RhCo (112̄0) surface [No. 166], d_slab = 5.3 Å by PBE => mean nearest-neighbour (NN) spacing 2.482 Å, slab thickness between the outermost nuclei 3.917 Å, separation of the closest pair of atoms 2.440 Å
BP [P63/mmc], sheet, 2 layers by r2SCAN+rVV10 => mean nearest-neighbour (NN) spacing 1.849 Å, vertical height h between the lowest and highest atoms 3.693 Å, average interlayer spacing 3.692 Å
ZrN (101̄0) surface [No. 194], d_slab = 5.5 Å by PBEsol => mean nearest-neighbour (NN) spacing 2.189 Å, slab thickness between the outermost nuclei 3.936 Å, separation of the closest pair of atoms 2.166 Å
As₂S₃ [No. 2], isolated sheet, 1 ML by PBE+D3(BJ) => mean nearest-neighbour (NN) spacing 2.289 Å, vertical height h between the lowest and highest atoms 2.572 Å, lattice parameter along the a axis 5.883 Å, lattice parameter b 8.567 Å
NaBiS₂ (112̄0) surface [No. 166], d_slab = 8.0 Å by PBEsol => mean nearest-neighbour (NN) spacing 2.621 Å, slab thickness between the outermost nuclei 5.969 Å, separation of the closest pair of atoms 2.560 Å
CaCl₂ (110) surface [No. 225], d_slab = 11.7 Å by PBEsol => mean nearest-neighbour (NN) spacing 2.785 Å, slab thickness between the outermost nuclei 9.536 Å, separation of the closest pair of atoms 2.691 Å
WC-type NbN (112̄0) surface, d_slab = 7.3 Å by PBEsol => mean nearest-neighbour (NN) spacing 2.130 Å, slab thickness between the outermost nuclei 5.682 Å, separation of the closest pair of atoms 2.042 Å
WMo₂ReS₈ [No. 6], isolated sheet, thickness of 2 layers by PBE+D3(BJ) => mean nearest-neighbour (NN) spacing 2.391 Å, vertical height h between the lowest and highest atoms 9.226 Å, average interlayer spacing 6.012 Å
Bi₂SeTe₂ [No. 160], isolated sheet, 1 ML by rev-vdW-DF2 => mean nearest-neighbour (NN) spacing 3.033 Å, vertical height h between the lowest and highest atoms 7.470 Å, lattice parameter along the a axis 4.307 Å
orthorhombic NiSi (100) surface [No. 62], d_slab = 7.7 Å by PBEsol => mean nearest-neighbour (NN) spacing 2.263 Å, slab thickness between the outermost nuclei 6.727 Å, separation of the closest pair of atoms 2.228 Å
Mg₄Zn₃O₇ (100) surface [No. 12], d_slab = 9.5 Å by r2SCAN => mean nearest-neighbour (NN) spacing 2.029 Å, slab thickness between the outermost nuclei 8.898 Å, separation of the closest pair of atoms 1.941 Å
ScB₂N₃ (100) surface [No. 12], d_slab = 5.3 Å by PBE => mean nearest-neighbour (NN) spacing 1.590 Å, slab thickness between the outermost nuclei 3.337 Å, separation of the closest pair of atoms 1.443 Å
In₂GaAl₂P₅ (010) surface [No. 8], d_slab = 4.0 Å by PBE => mean nearest-neighbour (NN) spacing 2.352 Å, slab thickness between the outermost nuclei 2.827 Å, separation of the closest pair of atoms 2.299 Å
GeBi₂Se₂Te₂ [No. 160], isolated sheet, 1 ML by rev-vdW-DF2 => mean nearest-neighbour (NN) spacing 2.921 Å, vertical height h between the lowest and highest atoms 11.13 Å, lattice parameter along the a axis 4.185 Å
BiNbO4 [P2/c], (010) surface, 5.7 Å film by PBE => mean nearest-neighbour (NN) spacing 1.959 Å, slab thickness between the outermost nuclei 4.701 Å, separation of the closest pair of atoms 1.807 Å
GaS [P-6m2], sheet, 1 layer by PBE+D3(BJ) => mean nearest-neighbour (NN) spacing 2.343 Å, vertical height h between the lowest and highest atoms 4.641 Å, lattice parameter along the a axis 3.587 Å